DFT results

GaN, In(Ga)-V(Ga), charge -1, spin 1, about Cs symmetry, nucleus: Ga with 4 N at 1.87 to 1.97 Å, 3.86 Å from the atom with the most spin by PBEsol on HSE06 geometries (remark: the isotropic part lacks core polarization) → ⁶⁹Ga isotropic hyperfine coupling -10.6 MHz, axial hyperfine coupling constant b of ⁶⁹Ga (with A∥ = a + 2b) 0.04 MHz